Simulation summary

crystal, space group, case, functional, remark, result
Ge, Fd-3m, "substitutional Ti solute on the Ge site at a coherent (111) twin boundary, charge 0, relative to its site in the bulk", r²SCAN (VASP), not checked against measurements, "site energy (1.2 Å from the fault's middle, in hexagonal stacking) -0.110 eV; site energy (2.1 Å from the fault's middle, in cubic stacking) -0.061 eV; site energy (4.5 Å from the fault's middle, in cubic stacking) -0.011 eV; site energy (5.3 Å from the fault's middle, in cubic stacking) 0.006 eV"
[1-10] STGB Σ99(771) of fcc-Cu, -, -, r²SCAN, not checked against measurements, "work of separation to the crystal's plain, relaxed faces 2.98 J/m²; work of cleaving the perfect crystal on the boundary's planes 3.68 J/m²"
amorphous InGaZnO4 with 6.9 OH/nm², -, "reaction O-H* + Hf(NMe2)4 → O-Hf(NMe2)3* + HNMe2 (Hf(NMe2)4 = tetrakis(dimethylamido)hafnium) at a full inhibitor layer of aniline (bound by aniline + OH* → C6H6N* + H2O; 4.3 per nm²), less one molecule per cell,, 1.16 nm² cell, gas at 10 Pa", transition-state theory on HSE06-D3(BJ)//r²SCAN+rVV10, not checked against measurements; one patch of a glass that a learned potential made; the slab has a lower form; with estimated vibrations, "log10 of the net rate per site in s⁻¹, ignoring competing reactions (150 °C) -8.4; log10 of the net rate per site in s⁻¹, ignoring competing reactions (250 °C) -8.0; log10 of the net rate per site in s⁻¹, ignoring competing reactions (350 °C) -7.7"
"Si(111) capped by a monolayer of H, one on each topmost Si", -, "etch step (*Si)SiI3 + H(g) → *Si• + SiHI3(g) (H• breaking the last Si-Si back bond), 1.15 nm² cell", RPBE//r²SCAN+rVV10, r2SCAN+rVV10 missed its lab check on barriers; no saddle was found; semilocal DFT tends to lower or remove radicals' barriers; the barrier from the intact adsorbed state is unknown, "overall barrier (largest rise from any state to a later one, desorption included) 0.00 eV"
alpha-quartz O2Si, P3221, "arsenic substituting for oxygen, net spin 1 μB at charge +2 and 0 μB at charge +1, in a metastable form at charge +1", DD-r²SCAN, it has rearranged away from the named sites; a lower electronic state was found; a lower state was found, mass-weighted displacement ΔQ between the charge states (+2/+1) 2.29 amu^½ Å; largest displacement of an atom between the charge states (+2/+1) 0.15 Å
H2SO4-induced Ti–N bond rupture in the oxidized titanium nitride surface model Ti(OH)3-NHTi(OH)3 under aqueous conditions, -, "3 further explicit waters, etchant at 1 mol/L, its parts already together, an alternative to the lowest path found, a path on which the metal first binds the new group", LC-ωPBE-D3(BJ)/SMD//B3LYP-D4, "this method missed its lab check; the metal has fewer neighbors than in many solids, so may react far more easily than its film; the metal may hold too few waters; ωB97M-V's barriers on metals are below measured ones; forms with a further bridge, which can be much lower, were left out", Gibbs energy barrier at 25 °C (largest rise from the reactants or any minimum reached first) 51.7 kJ/mol
normal In-O bond near the interface of a-Al2O3 on a-InGaZn4O7, -, "2.0 Å into the amorphous InGaZn4O7 from interface 2, total charge 0, reaction: among the atoms of In-O + HF, a step that breaks In-O, Zn-F, Zn-O, Zn-O, O-H and Al-O and forms In-F, Zn-O, Zn-O, Zn-F, O-Al, Al-O and O-H", r²SCAN, one path at one site in one model; a more direct path may be much lower; only H's modes are counted; not checked against measurements, zero-point correction to the forward barrier (with hydrogen) -0.069 eV; zero-point correction to the forward barrier (with deuterium) -0.049 eV; zero-point correction to the reverse barrier (with hydrogen) -0.079 eV; zero-point correction to the reverse barrier (with deuterium) -0.056 eV; zero-point correction to the reaction energy (with hydrogen) 0.010 eV; zero-point correction to the reaction energy (with deuterium) 0.007 eV
gas-phase reaction AuMe(PH3) → AuMe + PH3, -, -, r²SCAN-D4//PBE0-D3(BJ), this method missed its lab check, bond dissociation enthalpy at 298 K 149.4 kJ/mol
single gas-phase pair of neutral Se and Ag atoms, -, lowest electronic state found, scalar-relativistic r²SCAN, -, energy of the next electron configuration found above the lowest (1.4 Å apart) 0.80 eV; energy of the next electron configuration found above the lowest (1.5 Å apart) 0.95 eV
a-GaZnO (Ga:Zn = 5:1), -, "O atom (bonded to 3 Ga; 3.16 Å from the defect) (the lower in coupling of 2 such) at interstitial H (charge +1; as a hydroxyl; nearest metals Ga at 2.5 Å, Ga at 2.5 Å, Zn at 2.6 Å, Zn at 2.9 Å and Ga at 3.1 Å)", LAK on r²SCAN geometries, such values missed their lab check; a learned potential made the glass, quadrupole coupling C_Q of ¹⁷O 3.29 MHz
"m-HfO2(-111) surface with mixed hydroxylation, 2.3 bridging and 2.3 terminal OH per nm²", -, "reaction O-H* + O-HfBr3* → (O)2HfBr2* + HBr (later ligand exchange; following O-H* + HfBr4 → O-HfBr3* + HBr; the grafted Hf is bonded to two O and one OH of the surface), 1.31 nm² cell", RPBE//r²SCAN+rVV10, not checked against measurements; other bonds change too, "reaction energy (to the separated products) 1.43 eV; reaction energy (to the adsorbed products, before desorption) 1.41 eV; desorption energy of the gaseous product 0.01 eV"
cubic AsB, -, "vacancy on the boron sublattice, net spin 1 μB at charge -2 and 0 μB at charge -3", HSE06, such values missed their lab check, "relaxation energy (charge -2, from the geometry of charge -3) 0.12 eV; Huang Rhys factor (charge -2, from the geometry of charge -3) 5.1; effective phonon energy (charge -2, along the -2/-3 configuration coordinate) 23 meV; relaxation energy (charge -3, from the geometry of charge -2) 0.13 eV; Huang Rhys factor (charge -3, from the geometry of charge -2) 5.5; effective phonon energy (charge -3, along the -2/-3 configuration coordinate) 23 meV"
an O dangling bond (backed by two Hf) with added H near the interface of amorphous HfO2 on monolayer WSe2, -, 1.2 Å into the amorphous HfO2 from interface 2, HSE06+D3(BJ), one site in one model; shallow levels aren't counted; a lower structure may be missing, stable charge across the gap of monolayer WSe2 0.00 e
gaseous TeMe(iBu), -, -, PBE0-D3(BJ), -, dipole moment 1.50 D; HOMO energy -5.65 eV; calculated HOMO-LUMO gap 5.19 eV; zero-point energy 416.5 kJ/mol; standard entropy at 298 K 400 J/(mol K); harmonic wavenumber of the strongest infrared band 3121 cm-1
"wz-GaN:Mg,Hf with 8.33% Mg and 8.33% Hf as percentages of all cation sites", -, "stress-free, one quasi-random Ga40Mg4Hf4N48 cell, single domain", r²SCAN+rVV10, not checked against measurements, "piezoelectric constant e33 1.25 C/m²; piezoelectric constant e31 -0.50 C/m²; piezoelectric constant e15 -0.30 C/m²; piezoelectric constant e31,f of a clamped film -0.91 C/m²"
amorphous ZrO2, -, "reaction Zr-O + NH3 → Zr-NH2 + H-O of one molecule with one Zr-O bond, at one 2.02 Å bond picked for a low transition state, with the attacked Zr bonded to 6 O, and the leaving O to 3 Zr at angles of 130° and 132° to the bond", r²SCAN on r²SCAN+rVV10 geometries, not checked against measurements; a learned potential made the glass; other bonds change too; the search is unsure in glasses with a metal, energy of the molecule beside the bond before it reacts (relative to the free gas and the empty glass) 0.12 eV